Calculated properties

We ran PBE+U on KCrVO5 in Pmn21 and found that its lattice constant a is 3.848 Å, its lattice constant b is 5.885 Å and its lattice constant c is 10.91 Å.
We ran DFT-PBEsol on monoclinic Ge1 Si5 in C2/m, #12 (ε_[010] = +2%, uniaxial) and found that its lattice constant a is 20.00 Å, its lattice constant b is 3.956 Å, its lattice constant c is 6.667 Å, its density is 2.838 g/cm³, its mean distance to the nearest neighbour is 2.360 Å and its shortest distance from Si to its first shell of neighbours is 2.347 Å.